Simulation summary

solid Ti2(C11H17)2F6 (C11H17 has SMILES CCc1c(C)c(C)[c-](C)c1C), 8 formula units per primitive cell of the P21/c molecular crystal
functional: rev-vdW-DF2
mean Ti-F bond length: 1.934 Å
mean Ti-C bond length: 2.365 Å
mean ligand-bridged Ti–Ti distance: 3.321 Å
smallest intermolecular F–H separation: 2.26 Å
smallest intermolecular C–H separation: 2.60 Å
shortest intermolecular C···C distance: 3.30 Å